Computed values

r²SCAN+rVV10 gives Sr-doped monoclinic HfO₂ (P21/c) with Sr on 3.12% of cation sites and charge-compensating vacancies on 1.56% of O sites (film constrained in plane to the (001) net of the polar phase, biaxially strained by +3%, own lowest-energy orientation, alloy modeled by one Hf₃₁SrO₆₃ SQS) a Sr effective coordination number of 5.7, a d_mean(Sr), bond length of 2.391 angstrom, a Hf effective coordination number of 6.5, a d_mean(Hf), bond length of 2.127 angstrom, an O effective coordination number of 3.4 and a d_mean(O), bond length of 2.132 angstrom.